| compound | case | method | remark | minimum non-bonding separation of adsorbate H from surface Ru [angstrom] | largest change in tin-nitrogen bond length on adsorption [angstrom] |
|---|---|---|---|---|---|
| Sn(NMe2)4 adsorbed on Ru(0001), with a full layer of H in fcc hollows | coverage 0.99 per nm², intact | r2SCAN+rVV10 | at best metastable, as a reacted form is lower in r2SCAN+rVV10 | 3.02 | 0.027 |